[MACE-MPA-0 (machine-learned potential)] PbCaHf2O6 (space group P4/mmm): shear modulus (Hill average) = 83.45 GPa, Young's modulus (Hill average) = 215.1 GPa, elastic constant C11 = 332.9 GPa, elastic constant C12 = 92.91 GPa, elastic constant C13 = 87.71 GPa, elastic constant C33 = 325.6 GPa
[SevenNet-l3i5 (machine-learned potential)] tetragonal Fe2CaBaO6 (space group #123): shear modulus (Hill average) = 55.77 GPa, Young's modulus (Hill average) = 144.5 GPa, elastic constant C11 = 182.9 GPa, elastic constant C12 = 91.25 GPa, elastic constant C13 = 82.30 GPa, elastic constant C33 = 181.9 GPa
[MACE-MPA-0 (machine-learned potential)] zinc-blende CdO: shear modulus (Hill average) = 17.81 GPa, Young's modulus (Hill average) = 50.09 GPa, elastic constant C11 = 100.0 GPa, elastic constant C12 = 83.83 GPa, elastic constant C44 = 29.98 GPa, Poisson's ratio (Hill average) = 0.406
[PET-OMAD-S (machine-learned potential)] cubic Pt2In (space group #227): shear modulus (Hill average) = 35.25 GPa, Young's modulus (Hill average) = 98.70 GPa, elastic constant C11 = 185.3 GPa, elastic constant C12 = 154.2 GPa, elastic constant C44 = 60.42 GPa, Poisson's ratio (Hill average) = 0.400
[GFN1-xTB (tight binding)] monoclinic Bi5Sb3Te12 (space group #6) (remark: doubtful: it relaxed to a cell whose proportions differ from the given one's by over 8%): shear modulus (Hill average) = 28.61 GPa, Young's modulus (Hill average) = 73.87 GPa, Poisson's ratio (Hill average) = 0.291, longitudinal speed of sound in a polycrystal = 3.335 km/s, transverse speed of sound in a polycrystal = 1.810 km/s, elastic Debye temperature = 198.1 K
[PET-MAD-S 1.6+D3(BJ) (machine-learned potential)] Ga4PAs2Sb (space group Cm): shear modulus (Hill average) = 39.95 GPa, Young's modulus (Hill average) = 99.37 GPa, Poisson's ratio (Hill average) = 0.244, Vickers hardness (empirical estimate) = 6.032 GPa, longitudinal speed of sound in a polycrystal = 4.759 km/s, transverse speed of sound in a polycrystal = 2.770 km/s
[DFT (PBEsol)] rhombohedral ZnGeN2 (space group #160): shear modulus (Hill average) = 79.39 GPa, Young's modulus (Hill average) = 204.9 GPa, elastic constant C11 = 289.8 GPa, elastic constant C12 = 116.8 GPa, elastic constant C13 = 84.34 GPa, elastic constant C33 = 317.6 GPa
[DFT (PBE)] orthorhombic AlSc2N3 (space group #71): shear modulus (Hill average) = 147.6 GPa, Young's modulus (Hill average) = 357.9 GPa
[PET-OMat-S (machine-learned potential)] GaAlN2 (space group P3m1): shear modulus (Hill average) = 116.3 GPa, Young's modulus (Hill average) = 286.9 GPa, elastic constant C11 = 351.6 GPa, elastic constant C12 = 110.6 GPa, elastic constant C13 = 80.83 GPa, elastic constant C33 = 363.1 GPa
[PET-OMat-S (machine-learned potential)] cubic MgS (space group #216): shear modulus (Hill average) = 19.60 GPa, Young's modulus (Hill average) = 52.58 GPa, elastic constant C11 = 70.27 GPa, elastic constant C12 = 47.79 GPa, elastic constant C44 = 28.43 GPa, Poisson's ratio (Hill average) = 0.342
[PET-OMat-S (machine-learned potential)] rhombohedral ZnSiS3 (space group #161): shear modulus (Hill average) = 28.73 GPa, Young's modulus (Hill average) = 77.23 GPa, elastic constant C11 = 148.5 GPa, elastic constant C12 = 78.00 GPa, elastic constant C13 = 43.45 GPa, elastic constant C33 = 126.5 GPa
[PET-OMAD-S (machine-learned potential)] tetragonal Al7Ga (space group #123): shear modulus (Hill average) = 29.80 GPa, Young's modulus (Hill average) = 79.35 GPa, elastic constant C11 = 121.0 GPa, elastic constant C12 = 53.07 GPa, elastic constant C13 = 61.94 GPa, elastic constant C33 = 110.9 GPa
[PET-OMAD-S (machine-learned potential)] Pb2SSe (space group P4/mmm): shear modulus (Hill average) = 23.63 GPa, Young's modulus (Hill average) = 61.26 GPa, elastic constant C11 = 81.34 GPa, elastic constant C12 = 58.72 GPa, elastic constant C13 = 10.22 GPa, elastic constant C33 = 129.8 GPa
[PET-OMat-S (machine-learned potential)] orthorhombic Al2Ga2Sb3As (space group #42): shear modulus (Hill average) = 30.74 GPa, Young's modulus (Hill average) = 76.48 GPa, Poisson's ratio (Hill average) = 0.244, Vickers hardness (empirical estimate) = 4.641 GPa, longitudinal speed of sound in a polycrystal = 4.431 km/s, transverse speed of sound in a polycrystal = 2.578 km/s
[MACE-MPA-0+D3(BJ) (machine-learned potential)] delafossite InAgO2 (space group #166): shear modulus (Hill average) = 31.92 GPa, Young's modulus (Hill average) = 86.92 GPa, elastic constant C11 = 144.6 GPa, elastic constant C12 = 57.88 GPa, elastic constant C13 = 74.27 GPa, elastic constant C33 = 293.3 GPa
[SevenNet-l3i5 (machine-learned potential)] Hf2Sn3O10 (space group R-3m): shear modulus (Hill average) = 56.00 GPa, Young's modulus (Hill average) = 150.3 GPa, elastic constant C11 = 310.0 GPa, elastic constant C12 = 125.2 GPa, elastic constant C13 = 170.8 GPa, elastic constant C33 = 148.2 GPa